Calculated properties

cubic WAl12 (Im-3), Cd on the W site (CdW), 1 in 4 | HISS (remark: doubtful) | mean density of states in a window of roughly ±0.4 eV centred on EF 0.227 states/eV per atom
monoclinic MnFe2Pt2Ni (P2/m), Ag on the Pt site (AgPt), 1 in 16 | r2SCAN | mean density of states in a window of roughly ±0.4 eV centred on EF 0.664 states/eV per atom | M_tot per cell 0.000 Bohr magnetons | largest local spin magnetic moment μ_spin 4.105 Bohr magnetons